First-principles data

amorphous indium gallium zinc oxide with an atomic ratio of In:Ga:Zn = 3:1:1, O atom (bonded to 2 In and 1 Zn; 2.70 Å from the defect) at an O vacancy holding two H (charge 0; as two H on metals; the missing O was bonded to 3 In and 1 Zn; nearest metals In at 2.1 Å, In at 2.1 Å, Zn at 2.3 Å, In at 2.5 Å and Zn at 2.9 Å); r2SCAN (remark: such values missed their lab check; a learned potential made the glass); quadrupole coupling C_Q of ¹⁷O 5.62 MHz; field-gradient asymmetry η 0.14
α-cristobalite SiO2(101) with 4.9 F per nm², etch step (*O)2SiF2 + Cl(g) → (*O)SiClF2 + *O• (Cl• breaking the Si-O back bond, from the Si side; once the site has reacted with 1 HF), 1.63 nm² cell; transition-state theory on rev-vdW-DF2//r²SCAN+rVV10 (remark: r2SCAN+rVV10 missed its lab check on barriers; semilocal DFT tends to lower or remove radicals' barriers); log10 of the rate constant of crossing the barrier in s⁻¹ (from the adsorbed state, 25 °C) -8.5; log10 of the rate constant of crossing the barrier in s⁻¹ (from the adsorbed state, 250 °C) 0.4
pristine m-HfO2(-111) surface, band of the symmetric C-H stretch of CH3 bonded to Si (the higher in wavenumber of 2 such; one mode per cell) at the reacting site after the step SiMe2(NMe2)2 → SiMe2(NMe2)* + NMe2*, simulation cell of 1.3 nm²; rev-vdW-DF2 (remark: the product may have lower forms); mean length of the stretching bonds 1.103 Å
reaction Ru(CH2CHCHCH2)(PhEt)* → Ru(CH2CHCHCH2)* + PhEt* on Ru(0001) precovered with 5.0 O per nm², 1.59 nm² cell, PhEt: ethylbenzene; RPBE//rev-vdW-DF2 (remark: a pose with a barely broken bond is lower; an adsorbed state may be short-lived; the reactant is unbound in this method, so this means little); activation barrier from the adsorbed reactant 0.06 eV
gaseous TiCl4(thf), name: tetrachloro(tetrahydrofuran)titanium; binary-encounter-Bethe (BEB) theory on G0W0 levels//ωB97X-D3(BJ) (remark: not checked against measurements); electron-impact ionization rate coefficient (Maxwellian electrons, kT = 2 eV) 5.4e-16 m³/s; electron-impact ionization rate coefficient (Maxwellian electrons, kT = 3 eV) 5.2e-15 m³/s; electron-impact ionization rate coefficient (Maxwellian electrons, kT = 5 eV) 3.7e-14 m³/s; electron-impact ionization rate coefficient (Maxwellian electrons, kT = 10 eV) 2e-13 m³/s
RuAl (space group Pm-3m, cubic), chemical (antisite) disorder, LRO parameter S = 0.75 (S = 1 ordered, S = 0 random), ferromagnetic starting moments, static lattice, direction-averaged, two-current model with spin channels in parallel; PBEsol + Kubo-Greenwood (remark: not checked against measurements; spin mixing could raise it); residual resistivity 163 μΩ cm
subsurface interstitial F under the Cu(111) surface, the most weakly bound atom of an adsorbed layer of 5.9 F atoms/nm² (3 per cell), with the others left on the surface, most stable site up to 2.15 Å deep; rev-vdW-DF2 (remark: a host atom moved far off its site; metastable, as a structure with another adatom moved lies lower); height of F above the clean surface's top atoms -0.64 Å; distance from F to the nearest Cu 2.06 Å; distance from F to the nearest F 2.47 Å; distance from F to the nearest other F of the layer 2.47 Å; Bader charge of F -0.74 e
GaN, (Be(i) + Zn(Ga)) complex, in the q = +1 charge state; r2SCAN (remark: such values missed their lab check); initial-state N 1s binding-energy shift from the perfect crystal (mean over 2 atoms 1.6 Å from the defect's centre) 0.70 eV; initial-state N 1s binding-energy shift from the perfect crystal (one atom 2.5 Å from the defect's centre) 0.00 eV; initial-state N 1s binding-energy shift from the perfect crystal (one atom 2.7 Å from the defect's centre) -0.06 eV; initial-state N 1s binding-energy shift from the perfect crystal (one atom 2.8 Å from the defect's centre) 1.03 eV; initial-state N 1s binding-energy shift from the perfect crystal (one atom 3.0 Å from the defect's centre) 0.41 eV
F-terminated wurtzite ZnO(10-10) with 11.9 F/nm², ligand transfer F* + SiCl(CH3)3 → Cl* + SiF(CH3)3, which hands Cl to a top Zn atom (originally bonded to 4 F and 1 O), cell area 1.34 nm²; RPBE//r²SCAN+rVV10 (remark: not checked against measurements; the surface is metastable, as it has a lower form); energy of the most strongly bound state found (relative to the separated reactants) -0.38 eV; reaction energy (from the most strongly bound state found to the separated products) -0.38 eV
bare β-Si3N4(0001), C atom (in CH3; bonded to 3 H, and to Si of the surface) of reacted SiHMe3 (split into C2H7Si (on N and Si) and CH3 (on Si)), coverage 0.67 per nm²; PBEsol ΔSCF on r²SCAN+rVV10 geometries (remark: its lab check passed, but had no case like this; the surface is metastable, as it has a lower form; other products may be lower); core-level C 1s binding energy (from the vacuum level of the adsorbate-free surface, calibrated to one measured line) 289.32 eV
the reaction Ir(EtCp)(chd)* → Ir(chd)* + (EtCp)* on Ir(111) precovered with 5.6 CO per nm², 1.61 nm² cell, chd: 1,3-cyclohexadiene; optB88-vdW//rev-vdW-DF2 (remark: the same calculation in rev-vdW-DF2 missed its lab check on clean surfaces' barriers; any barrier to entering the layer is left out; DFT didn't follow the whole path; the saddle is mainly another motion than the bond's breaking); energy of the transition state relative to the gas-phase reactant -0.67 eV
amorphous Al2O3 with 7.2 OH per nm², band of the O-H stretch of OH bonded to Al (the higher in wavenumber of 2 such; one mode per cell) at the reacting site before the step O-H* + HfCl4 → O-HfCl3* + HCl, 1.1 nm² cell; PBEsol (remark: not checked against measurements; one small patch, and a learned potential made the glass; other bonds also changed, which the equation doesn't show); infrared intensity (per cell, field normal to the surface) 6.2 km/mol
amorphous indium gallium zinc oxide with an atomic ratio of In:Ga:Zn = 3:2:1, Ga atom (bonded to 4 O at 1.83 to 1.89 Å) (the higher in coupling of 2 such), pristine, quenched model 8; HSE06 on r²SCAN geometries (remark: such values missed their lab check; a learned potential made the glass); quadrupole coupling C_Q of ⁷¹Ga 16.0 MHz
clean rhodium (111) surface, ordered monolayer of the alcohol C4H10O (R-OH → RO* + ½ H2, R = butyl), coverage 4.02 molecules nm⁻², 1 per surface cell; rev-vdW-DF2; number of gauche bonds in the tails 0 per cell; mean number of bonds to the surface 3 per molecule; mean bond length from the molecule's O to the surface's Rh 2.13 Å
bare NiAl(110) surface, ordered monolayer of the phosphonic acid C8H19O3P (R-PO(OH)2 → RPO3* + H2, R = octyl), coverage 3.46 molecules nm⁻², 2 per surface cell; rev-vdW-DF2 (remark: this kind of calculation missed its lab check; such changes were mostly too negative; the molecules pull a cation off the surface, and may etch it); change in work function on coating -1.77 eV
amorphous ternary oxide containing gallium and zinc in a mole ratio of 2 to 1, O atom (bonded to 3 Ga; 2.81 Å from the defect) at an O vacancy holding one H (charge -1; as H on metal; the missing O was bonded to 2 Ga and 1 Zn; nearest metals Ga at 1.4 Å, Zn at 1.8 Å, Ga at 2.2 Å, Ga at 3.1 Å and Ga at 3.2 Å); HSE06 on r²SCAN geometries (remark: such values missed their lab check; a learned potential made the glass; metals trap two of the electrons); quadrupole coupling C_Q of ¹⁷O 5.78 MHz
Pca2_1 HfO2 (100) slab in vacuum (6 cation layers), P ∥ c, bare 1×2 slab cell, 1 Ba-for-Hf substitution(s) and 1 O vacancy per 51 Å², dopants mid-film; one-shot HSE06 on r²SCAN+rVV10 orbitals and geometries (remark: not checked against measurements); solution energy (taking up rock-salt BaO and giving off monoclinic HfO2) 1.760 eV per Ba
cubic diamond (C), Au(C), charge +1, spin 1, about C3v symmetry, nucleus: C with 3 C at 1.50 Å and 1 Au at 1.90 Å, 1.9 Å from the atom with the most spin; HSE06; isotropic ¹³C hyperfine coupling a -3.67 MHz; axial ¹³C hyperfine coupling b (A∥ = a + 2b) -1.63 MHz; net spin on the atom (in its Voronoi cell) -0.010 electrons; net s spin on the atom (in its PAW sphere) -0.001 electrons; net p spin on the atom (in its PAW sphere) -0.013 electrons
diamond cubic Si (space group Fd-3m), Al on Si's site next to interstitial C, net spin 1 μB at charge 0 and 0 μB at charge -1, in a metastable form at charge -1; DD-r²SCAN; mass-weighted displacement ΔQ between the charge states (0/-1) 0.84 amu^½ Å; largest displacement of an atom between the charge states (0/-1) 0.08 Å
Ge, (S(Ge) + Al(Ge)) complex, spin-polarized, total moment 1 μB at charge state 0 and 0 μB at charge state -1; r2SCAN (remark: it has rearranged away from the named sites; one charge would lose its carrier to a band; depends on the cell's size; one vibration describes it poorly; such values missed their lab check); effective phonon energy (charge 0, along the 0/-1 configuration coordinate) 15 meV; effective phonon energy (charge -1, along the 0/-1 configuration coordinate) 13 meV
GaP, Hf(Ga), spin-polarized, total moment 0 μB at charge state +1 and 1 μB at charge state 0; r2SCAN (remark: such values missed their lab check); relaxation energy (charge +1, from the geometry of charge 0) 0.08 eV; Huang Rhys factor (charge +1, from the geometry of charge 0) 3.5; effective phonon energy (charge +1, along the +1/0 configuration coordinate) 20 meV; relaxation energy (charge 0, from the geometry of charge +1) 0.08 eV; Huang Rhys factor (charge 0, from the geometry of charge +1) 3.4; effective phonon energy (charge 0, along the +1/0 configuration coordinate) 20 meV
the gas-phase protolysis Co(EtCp)2 + CH3OH → Co(CH3O)(EtCp) + EtCpH, EtCpH: 1-ethylcyclopentadiene; ωB97X-D3(BJ); activation entropy at 298 K and 1 bar (from separated reactants, doublet path) -164.6 J/(mol K); zero-point contribution to the activation enthalpy (from separated reactants, doublet path) -6.8 kJ/mol
beta-Ga2O3, (Si(Ga) + C(O)) complex, charge 0, spin 1/2, on the Ga site with 4 O at a mean 1.84 Å and the O site with 3 Ga at a mean 1.87 Å, about C1 symmetry, nucleus: Si with 3 O at 1.67 to 1.68 Å and 1 C at 1.77 Å, part of the defect, 1.77 Å from the atom with the most spin; DD-PBE0 on HSE06 geometries; net spin on the atom (in its Voronoi cell) 0.029 electrons
bare W(110) surface, C atom (bonded to 3 H and Al) of intact adsorbed AlMe2(OiPr), adsorbate coverage of 0.88 per nm²; r²SCAN+rVV10 (remark: at best metastable, as a reacted form is lower); shortest bond length C-H 1.09 Å; longest bond length C-H 1.10 Å; bond length C-Al 1.96 Å; height above the adsorbate-free surface's top heavy atom 3.9 Å
bixbyite In2O3, (Sn(In) + Mg(In)) complex, charge +1, spin 1/2, on the In site with 6 O at a mean 2.18 Å and the In site with 6 O at a mean 2.19 Å, about C1 symmetry, nucleus: Mg with 6 O at 2.09 to 2.24 Å, part of the defect, 2.09 Å from the atom with the most spin; HSE06 (remark: the isotropic part lacks core polarization); isotropic ²⁵Mg hyperfine coupling a 3.95 MHz; axial ²⁵Mg hyperfine coupling b (A∥ = a + 2b) -0.24 MHz
reactant complex of the gas-phase silylation Cu(iPr-amd) + Si2Cl6 → Cu(SiCl3) + SiCl3N(C(CH3)(NCH(CH3)2))(CH(CH3)2), singlet; iPr-amd: N,N'-diisopropylacetamidinate; ωB97X-D3(BJ); Cu-N distance (bond that the reaction breaks) 1.95 Å; Cu-N Mayer bond order (bond that the reaction breaks) 0.54; Si-Si distance (bond that the reaction breaks) 2.41 Å; Si-Si Mayer bond order (bond that the reaction breaks) 0.86; Cu-Si distance (bond that the reaction forms) 2.98 Å; Cu-Si Mayer bond order (bond that the reaction forms) 0.05
antipolar o-Hf0.5Zr0.5O2 (001) film (Pbca, freestanding, 6 cation layers thick), 10.0 × 5.2 × 5.1 Å cell setting, Hf/Zr ordered in alternate layers, substitutional NH on 2 O site(s) per 53 Å² of each surface; one-shot HSE06 on r²SCAN+rVV10 orbitals and geometries (remark: not checked against measurements; the bare film is only metastable); energy change from the bare film (per O replaced by NH, taking up NH3 and giving off H2O, negative if favorable) 1.022 eV
O interstitial near the amorphous Al2O3/amorphous SiO2 interface, 5.6 Å from interface 1 on the a-SiO2 side, q = +1: 1 O + 1 Si neighbours, q = -2: 2 Si neighbours; TASK (remark: one site in one model; not converged with the cell's size; the same calculation in HSE06 missed its lab check); transition level above valence band of amorphous Al2O3 (0/-2) 2.59 eV
breaking of the Si-H bond of SiF3-H by OH⁻ ions accompanied by N(CH3)4⁺ in aqueous solution, 3 extra explicit H2O, [preassociated etchant] = 1 M, associative mechanism; ωB97M-V/C-PCM//B3LYP-D4 (remark: this method missed its lab check; another path, with a much lower barrier, may be taken instead); Gibbs energy barrier at 25 °C (largest rise from the reactants or any minimum reached first) 110.2 kJ/mol; log10 of the Eyring rate per bond in s⁻¹ (25 °C, 1 mol/L of preassociated etchant) -6.5
dissociation of adsorbed Cp2MoH2 into adsorbed CpMoH2 and Cp on the Mo(321) surface bearing 10.8 H per square nanometre, A = 1.67 nm²; harmonic transition-state theory on rev-vdW-DF2 (remark: this method missed its lab check on clean surfaces' barriers; an adsorbate's ring lies on the surface, and has nearly left its metal; may be too fast, as any rise to the separated fragments isn't counted); log10 of the forward rate constant in s⁻¹ (200 °C) 12.4; log10 of the forward rate constant in s⁻¹ (300 °C) 12.4; log10 of the forward rate constant in s⁻¹ (400 °C) 12.5
amorphous indium gallium zinc oxide with an atomic ratio of In:Ga:Zn = 2:3:1, O atom (bonded to 1 In and 2 Ga; 3.51 Å from the defect) at interstitial H (charge +1; as a hydroxyl; nearest metals Ga at 2.3 Å, Ga at 2.5 Å, Ga at 2.5 Å, Ga at 2.9 Å and Zn at 3.0 Å); HSE06 on r²SCAN geometries (remark: such values missed their lab check; a learned potential made the glass; includes a lasting rearrangement of the glass); quadrupole coupling C_Q of ¹⁷O 5.49 MHz
amorphous ternary oxide containing indium and zinc in a mole ratio of 1 to 5, Zn atom (bonded to 4 O; 2.94 Å from the defect) at interstitial H (charge +1; as a hydroxyl; nearest metals Zn at 2.3 Å, Zn at 2.4 Å, Zn at 2.6 Å, Zn at 2.7 Å and Zn at 2.8 Å); HSE06 on r²SCAN geometries (remark: such values missed their lab check; a learned potential made the glass; includes a lasting rearrangement of the glass); quadrupole coupling C_Q of ⁶⁷Zn 30.2 MHz